First-principles data

formula & symmetry & case & functional & remark & log10 of the diffusion coefficient in m²/s at 100 °C & log10 of the diffusion coefficient in m²/s at 400 °C & log10 of the diffusion coefficient in m²/s at 800 °C & apparent activation energy of the diffusion coefficient at 400 °C [eV] & log₁₀ of the diffusivity prefactor in m²/s at 400 °C \\
\hline
cubic Mo & #229 & nitrogen interstitial migration & RPBE + harmonic transition-state theory on rescaled r2SCAN geometries and vibrations & the same calculation in r2SCAN missed its lab check on diffusivities & -16.9 & -12.5 & -10.4 & 0.74 & -6.9 \\